When CH3SiNO in Pnma is calculated with MN15-L, the theoretical smallest direct gap is 6.359 eV.
We ran DFT-HSE06 on Cs2NiTeO6 in P-3m1 (at 8 GPa) and found that its theoretical smallest direct gap is 3.392 eV.
When tetragonal scheelite bismuth vanadate in I41/a (-2% uniaxial strain parallel to [001]) is calculated with vdW-DF2, the theoretical smallest direct gap is 2.317 eV.
We ran PBE0 on Cs4Ca4AsPSb2 in Aem2 (at 3 GPa) and found that its theoretical smallest direct gap is 3.141 eV.
When Sr4N2FBr in R-3m is calculated with DFT-HSE06, the theoretical smallest direct gap is 2.814 eV.
When hexagonal delafossite YCuO2 ((0001) biaxial strain, ε = -1.5%) is calculated with r2SCANh, the theoretical smallest direct gap is 3.857 eV and the median energy of the optical transitions is 8.074 eV.
When C29H23OP in Cc (at 0.5 GPa) is calculated with HSE06+D3(BJ), the theoretical smallest direct gap is 4.440 eV.
When carbon disulfide in Cmce is calculated with HSE06+D3, the theoretical smallest direct gap is 4.254 eV and the hole mass (harmonic mean over directions) is 1.601 m_e.
We ran DFT-HSE06 on Y2SeO6 in I-42m (-3% biaxial (110) strain at constant perpendicular cell length) and found that its theoretical smallest direct gap is 5.786 eV.
When ordered ZnS0.5Se0.5 in R3m is calculated with LDA (VWN), the theoretical smallest direct gap is 1.298 eV.
When Pb5SSe3Te in R3m is calculated with DFT-PBEsol, the theoretical smallest direct gap is 0.284 eV.
When Ag2CdGeS2Se2 in Fmm2 is calculated with HISS+SOC, the theoretical smallest direct gap is 1.538 eV.
We ran mBJ on Mg2Zn2S3Te in R3m and found that its theoretical smallest direct gap is 1.598 eV.
We ran GW (G0W0 from r2SCAN) on Ca5MgTe5S in Cm (+1.5% biaxial (100) strain at constant perpendicular cell length) and found that its theoretical smallest direct gap is 3.514 eV.
We ran MGGAC on C12H9NOS2 in P21/c (at 2 GPa) and found that its theoretical smallest direct gap is 2.940 eV.
When bismuth oxyselenide in I4/mmm ([001]–[100] shear strain: +1.5%) is calculated with DFT-HSE06, the theoretical smallest direct gap is 2.181 eV, the energy relative to the unstrained cell is 0.146 meV/atom and the shear stress is 0.169 GPa.
We ran evGW0@r2SCAN on C6H16O14 in P-1 (at 0.5 GPa) and found that its theoretical smallest direct gap is 8.594 eV.
We ran DD-r2SCANH on CsHBr2 in I4/mcm ([110]–[001] shear strain: +0.75%) and found that its theoretical smallest direct gap is 7.340 eV.
When Sc3GaAl4N8 in Cm (-2% biaxial strain in the (010) plane) is calculated with DFT-HSE06, the theoretical smallest direct gap is 4.488 eV, the energy relative to the unstrained cell is 8.760 meV/atom and the mean in-plane stress, positive in tension is -5.652 GPa.
When La2NiHgO6 in R-3 is calculated with DFT-HSE06, the theoretical smallest direct gap is 2.171 eV.
We ran HSE06+D3 on C2H4O2SSe in Pc (-3% uniaxial strain along [010]) and found that its theoretical smallest direct gap is 4.687 eV.
We ran HISS on C8H12 in C2/c and found that its theoretical smallest direct gap is 7.847 eV.
When CdAl2Te4 in P-42m is calculated with DFT-HSE06, the theoretical smallest direct gap is 2.282 eV, the shear modulus (Hill average) is 17.32 GPa, the Young's modulus (Hill average) is 44.12 GPa, the elastic constant C11 is 50.73 GPa, the elastic constant C12 is 33.74 GPa and the elastic constant C13 is 21.14 GPa.
We ran HSE12s on RbHgTlCl6 in P312 (in the CsHgTlCl6 lattice) and found that its theoretical smallest direct gap is 3.492 eV.
We ran DFT-HSE06 on Mg2SnSiAs4 in I-4 (+2% biaxial (100) strain at constant perpendicular cell length) and found that its theoretical smallest direct gap is 1.670 eV, its median energy of the optical transitions is 4.582 eV, its energy relative to the unstrained cell is 7.969 meV/atom and its mean in-plane stress, positive in tension is 2.435 GPa.
When CH3F2NOS in P-1 is calculated with mBEEF, the theoretical smallest direct gap is 5.780 eV.
We ran DFT-HSE06 on Pb2SnTiO6 in Fm-3m (+1.5% biaxial strain in the (001) plane) and found that its theoretical smallest direct gap is 3.494 eV.
We ran DFT-HSE06 on MgSc2SiN4 in I-42m (in the MgGa2SiN4 lattice) and found that its theoretical smallest direct gap is 4.216 eV.
We ran DFT (LDA) on MgCdHg2Te4 in I-42m and found that its theoretical smallest direct gap is 0.237 eV.
When MgCdBe2Se4 in P3m1 is calculated with r2SCANh, the theoretical smallest direct gap is 2.665 eV.
We ran DFT-r2SCAN on C3IN in P21/m (on the lattice of C3BrN) and found that its theoretical smallest direct gap is 3.402 eV.
We ran GW (G0W0 from r2SCAN) on Bi3SbSe2Te4 in Pm (+2% biaxial (010) strain at constant perpendicular cell length) and found that its theoretical smallest direct gap is 0.718 eV.